r2SCAN predicts that a crystal of AlSb grown under hydrogen at 10^−2.5 bar, anion share 0.5 and a temperature of 525 °C, with zinc doping of 10^18.5 per cm³ (remark: an upper limit) has a log10 of the compensating charge per cm³ of 12.
DD-r2SCANH with spin-orbit coupling predicts that CdI (P-3m1) has a calculated band gap of 3.06 eV.